Computed values

## Al3YN4 in Cm, C_i, ordered alloy
DFT-r2SCAN results
remark: the spin is unsure; a lower state may be missing
C local moment for q = +1 (PAW sphere): 0.12 μ_B
C local moment for q = 0 (PAW sphere): 0.33 μ_B
C local moment for q = -1 (PAW sphere): 0.12 μ_B

## YAG (Y3Al5O12) in Ia-3d, C on O's site
DFT-r2SCAN results
remark: this charge state isn't settled
C local moment for q = +3 (PAW sphere): 0.40 μ_B
C local moment for q = +1 (PAW sphere): 0.38 μ_B
C local moment for q = -1 (PAW sphere): 0.38 μ_B

## monoclinic zirconia, C_O, at the 4e position, surrounded by 3 zirconium and 1 oxygen atoms averaging 2.21 Å away
DFT-r2SCAN results
remark: this charge state isn't settled
C local moment for q = +3 (PAW sphere): 0.30 μ_B
C local moment for q = +1 (PAW sphere): 0.36 μ_B
C local moment for q = -1 (PAW sphere): 0.34 μ_B

## wurtzite CdSe in P63mc, interstitial C
r2SCAN+rVV10 results
remark: the spin is unsure; a lower state may be missing
C local moment for q = 0 (PAW sphere): 0.63 μ_B